Calculated properties

- Mg<sub>6</sub>HfO<sub>8</sub> in Fm-3m, electron carriers: r2SCAN with spin–orbit coupling (PF/τ)_max (300 K) 2.6 ×10¹⁰ W/(m K² s), (PF/τ)_max (600 K) 7.0 ×10¹⁰ W/(m K² s), (PF/τ)_max (900 K) 13 ×10¹⁰ W/(m K² s)
- PbSnTe2 in R-3m, electrons: HSE06 with spin–orbit coupling (PF/τ)_max (300 K) 11 ×10¹⁰ W/(m K² s), (PF/τ)_max (600 K) 47 ×10¹⁰ W/(m K² s), (PF/τ)_max (900 K) 98 ×10¹⁰ W/(m K² s)
- HgCd<sub>3</sub>Te<sub>4</sub> in I-42m, p-type carriers: r2SCAN with spin–orbit coupling (remark: The undoped crystal's own electrons and holes change the coefficient by 10 μV/K or more up to 10¹⁸ per cm³ at 600 K and up to 10¹⁹ at 900 K, and the second set's often at heavier doping and lower temperature too. Those values hang on the gap, and on giving electrons and holes the same relaxation time. r2SCAN usually makes a gap too narrow. HSE06 gives these bands a gap of 0.87 eV) maximum PF/τ at 900 K with a Seebeck coefficient of at least 100 μV/K in magnitude 30 ×10¹⁰ W/(m K² s)
- SrSiP<sub>2</sub> in I-42d, electron carriers: r2SCAN with spin–orbit coupling (PF/τ)_max (300 K) 28 ×10¹⁰ W/(m K² s), (PF/τ)_max (600 K) 53 ×10¹⁰ W/(m K² s), (PF/τ)_max (900 K) 62 ×10¹⁰ W/(m K² s)
- Ba<sub>3</sub>InRhO<sub>6</sub> in R-3c, p-type carriers: r2SCAN with spin–orbit coupling (PF/τ)_max (300 K) 14 ×10¹⁰ W/(m K² s), (PF/τ)_max (600 K) 16 ×10¹⁰ W/(m K² s), (PF/τ)_max (900 K) 16 ×10¹⁰ W/(m K² s)
- ScSeS in C2/m, holes: HSE06 with spin–orbit coupling (PF/τ)_max (300 K) 26 ×10¹⁰ W/(m K² s), (PF/τ)_max (600 K) 62 ×10¹⁰ W/(m K² s), (PF/τ)_max (900 K) 85 ×10¹⁰ W/(m K² s)
- enargite-type copper(I) tetrathiophosphate, p-type carriers: HSE06 with spin–orbit coupling maximum PF/τ at 300 K with a Seebeck coefficient of at least 100 μV/K in magnitude 8.9 ×10¹⁰ W/(m K² s)
- Bi<sub>4</sub>V<sub>2</sub>O<sub>11</sub> in Cm, p-type carriers: r2SCAN with spin–orbit coupling (PF/τ)_max (300 K) 9.3 ×10¹⁰ W/(m K² s), (PF/τ)_max (600 K) 14 ×10¹⁰ W/(m K² s), (PF/τ)_max (900 K) 16 ×10¹⁰ W/(m K² s)
- dilithium oxalate in P2<sub>1</sub>/c, p-type carriers: r2SCAN with spin–orbit coupling (PF/τ)_max (300 K) 30 ×10¹⁰ W/(m K² s), (PF/τ)_max (600 K) 31 ×10¹⁰ W/(m K² s), (PF/τ)_max (900 K) 28 ×10¹⁰ W/(m K² s)
- cubic barium zirconium oxide in Pm-3m, electron carriers: r2SCAN with spin–orbit coupling maximum PF/τ at 300 K with a Seebeck coefficient of at least 100 μV/K in magnitude 13 ×10¹⁰ W/(m K² s)
- MgZn<sub>2</sub>N<sub>2</sub> in P-3m1, p-type carriers: r2SCAN with spin–orbit coupling (remark: The undoped crystal's own electrons and holes change the coefficient by 10 μV/K or more up to 10¹⁸ per cm³ at 600 K and up to 10¹⁹ at 900 K, and the second set's often at heavier doping and lower temperature too. Those values, of which some even have their sign reversed, hang on the gap, and on giving electrons and holes the same relaxation time. r2SCAN usually makes a gap too narrow. HSE06 gives these bands a gap of 1.45 eV) (PF/τ)_max (300 K) 11 ×10¹⁰ W/(m K² s), (PF/τ)_max (600 K) 28 ×10¹⁰ W/(m K² s), (PF/τ)_max (900 K) 54 ×10¹⁰ W/(m K² s)
- L21 Fe<sub>2</sub>NbAl, p-type carriers: r2SCAN with spin–orbit coupling (remark: The undoped crystal's own electrons and holes change the coefficient by 10 μV/K or more up to 10¹⁸ per cm³ at 600 K and up to 10²⁰ at 900 K, and the second set's often at heavier doping and lower temperature too. Those values hang on the gap, and on giving electrons and holes the same relaxation time) (PF/τ)_max (300 K) 19 ×10¹⁰ W/(m K² s), (PF/τ)_max (600 K) 63 ×10¹⁰ W/(m K² s), (PF/τ)_max (900 K) 110 ×10¹⁰ W/(m K² s)